Computed values

When IrCl(CO)3 adsorbed on Ir(111) precovered with 5.8 CH3 per nm² (1.03 nm² cell) is calculated with optB88-vdW//rev-vdW-DF2 (remark: the same calculation in rev-vdW-DF2 missed its lab check on clean surfaces; an adsorbed state may be short-lived; it may split as it lands), the change in adsorption energy from the clean surface (positive if weaker) is 1.06 eV.

We ran optB88-vdW//rev-vdW-DF2 on H₂* on F-precovered Ru(0001), 11.8 F nm⁻² (in-plane cell area 1.02 nm²) (remark: the same calculation in rev-vdW-DF2 missed its lab check on clean surfaces; it may split as it lands; it binds differently on the clean surface) and found that its change in adsorption energy from the clean surface (positive if weaker) is 0.37 eV.

We ran r²SCAN+rVV10//rev-vdW-DF2 on SiCl4 adsorbed on Si-terminated CoSi2(111) precovered with 2.7 Me-amd per nm² (1.49 nm² cell, Me-amd: N,N'-dimethylacetamidinate) (remark: the same calculation in rev-vdW-DF2 missed its lab check on clean surfaces; the layer has a lower arrangement that the search missed; the clean surface's cell may differ in width) and found that its change in adsorption energy from the clean surface (positive if weaker) is -0.18 eV.

We ran rev-vdW-DF2 on AlH(CH₃)₂ adsorbed on Al-terminated RuAl(100) precovered with 3.1 (Cp) per nm² (in-plane cell area 1.61 nm²) (remark: this method missed its lab check on clean surfaces; an adsorbed state may be short-lived; the clean surface's cell may differ in width; it binds differently on the clean surface) and found that its change in adsorption energy from the clean surface (positive if weaker) is 0.99 eV.

We ran optB88-vdW//rev-vdW-DF2 on Ni(CO)₄ on Al/Ni-terminated NiAl(110) in the presence of preadsorbed CH₃ (3.2 × 10¹⁴ cm⁻²) (in-plane cell area 0.94 nm²) (remark: the same calculation in rev-vdW-DF2 missed its lab check on clean surfaces; it may split as it lands) and found that its change in adsorption energy from the clean surface (positive if weaker) is -0.13 eV.

When CH₂CHCH₂-precovered Mo(110) (2.7 CH₂CHCH₂ per nm²) with adsorbed HI (in-plane cell area 1.12 nm²) is calculated with RPBE//rev-vdW-DF2 (remark: the same calculation in rev-vdW-DF2 missed its lab check on clean surfaces; an adsorbed state may be short-lived), the change in adsorption energy from the clean surface (positive if weaker) is 0.26 eV.

When HI/Rh(111) with 1.9 EtCp nm⁻² preadsorbed (in-plane cell area 1.57 nm²) is calculated with optB88-vdW//rev-vdW-DF2 (remark: the same calculation in rev-vdW-DF2 missed its lab check on clean surfaces; an adsorbed state may be short-lived; the clean surface was searched harder than the layer; the clean surface's cell may differ in width), the change in adsorption energy from the clean surface (positive if weaker) is 0.20 eV.

When SiH₂I on the Si-terminated (112) surface of tetragonal MoSi₂ bearing 1.8 C₆H₆ species per nm² (in-plane cell area 1.65 nm²) is calculated with optB88-vdW//rev-vdW-DF2 (remark: the same calculation in rev-vdW-DF2 missed its lab check on clean surfaces; the clean surface's cell may differ in width), the change in adsorption energy from the clean surface (positive if weaker) is 0.08 eV.